GGA-PBEsol gives Pd₂Ni₂SbAs [P4mm, No. 99] an atomic volume of 15 Å3/atom. GGA-PBEsol gives In₅CoLa [P4/mmm, No. 123] (strained +0.75% in shear between [100] and [001]) a N(E) within ~0.2 eV of E_F of 0.385 states/eV per atom, an E_strained − E_unstrained of 0.138 meV/atom and a shear stress τ of 0.269 GPa. r²SCAN predicts that VZnCu₂S₄ [I4̄2m, No. 121] has an atomic volume of 18 Å3/atom. HSE12 predicts that CuAl2PS2 [I-4m2] has a calculated bandgap of 2.7 eV. MACE-MPA-0 (machine-learned potential) gives Cd₄MgO₅ [I4/m, No. 87] a lowest optical-branch frequency at the BZ center (negative for an imaginary mode) of 81.34 1/cm. MS-B86bl predicts that AlIrO₄ [I4₁md, No. 109] (at a pressure of 10 GPa) has an atomic volume of 10 Å3/atom. HSE predicts that zinc peroxide (ZnO₂) [Pa3̄, No. 205] has a calculated direct gap E_g,dir of 4.534 eV. HSE03 predicts that Pd₅Ti₃ [P4/mmm, No. 123] has an atomic volume of 15 Å3/atom. GGA-PBEsol gives InCa₈N₄ [R3̄m, No. 166] an atomic volume of 25 Å3/atom. TASK gives Sc2Zn2O5 [P-3m1] a m_e* of 0.53 m₀. GGA-PBEsol predicts that Cu₂NiCo₂ [C2/m, No. 12] (uniaxial strain ∥ [010]: -2%) has a net magnetization of 0.7 μB per atom. HSE06+D3(BJ) gives SnV₂HfS₈ [P2/m, No. 10] (remark: doubtful: the cell isn't fully relaxed) a net magnetization of 0.2 μB per atom. MS2 gives PtGaNb₆ [Pm3̄, No. 200] a calculated bandgap of 0.0 eV. RS-DDH gives AlAsSiS [P3m1, No. 156] (+1% biaxial (0001) strain at constant perpendicular cell length) a photon energy at which the absorption coefficient reaches 10 μm⁻¹ of 3.192 eV, an optical reflectance for 589 nm light of 23.92 %, an optical constant n at 589 nm of 2.914, an extinction coefficient at 589 nm of 0.000, an optical constant n at 193 nm of 2.262 and an extinction coefficient at 193 nm of 1.944. r²SCAN predicts that Ba2VO3H [Immm] (at 6 GPa) has an atomic volume of 14 Å3/atom. DSH gives Ga₂S₂Te [I4₁md, No. 109] (+1% [100] uniaxial strain, lateral dimensions fixed) a calculated bandgap of 3.5 eV.